RPBE//rev-vdW-DF2 gives the reaction Ru(PhEt)(chd)* → Ru(cyclo[C(CHCH3)CHCHCHCHCH])(chd)* + H* on Ru(0001) precovered with 7.5 O per nm² (1.59 nm² cell, PhEt: ethylbenzene, chd: 1,3-cyclohexadiene) a coverage-induced shift of the transition-state energy from its clean-surface value, both relative to the gas phase of 0.67 eV.
LAK predicts that B_i in an Mo(110)/a-Al2O3/Mo(110) stack (at interface 1, 1.6 Å away from the last atomic plane of the electrode, 8.9×10¹³ cm⁻²) (remark: one site in one model; includes a wider rearrangement of the stack; another form of the defect shifts it differently; only its sign was checked against measurements) has a ΔΦe, positive for increasing effective work function of -0.16 eV.
r2SCAN ΔSCF on r2SCAN+rVV10 geometries predicts that a C atom (in CH3O; bonded to 3 H and O) of reacted Hf(OMe)4 (split into C3H9HfO3 (on O and Si) and CH3O (on Si)) on dried amorphous SiO2, with strained, exposed Si and 1.4 free OH per nm² (coverage 0.69 per nm²) (remark: not checked against measurements; one small patch, and a learned potential made the glass; the surface is metastable, as it has a lower form; other products may be lower) has a C 1s binding energy shift relative to C bonded to 3 H and O in gas-phase Hf(OMe)4 of -0.09 eV, an initial-state part of the C 1s shift (relative to C bonded to 3 H and O in gaseous Hf(OMe)4) of 0.65 eV and a final-state (screening) part of the C 1s shift (relative to C bonded to 3 H and O in gaseous Hf(OMe)4) of -0.74 eV.
r2SCAN+rVV10 predicts that the head-to-tail 90° domain wall on (101) in polar orthorhombic (Pca21) HfO2 (a twin that exchanges a and c, by the operation (c,b,a)) has a mean Hf bond length in the bulk-like region of a domain of 2.143 Å, a mean bond length dav of Hf in the domain-wall layer of 2.154 Å and a mean bond length of Hf at the moving wall's transition state of 2.176 Å.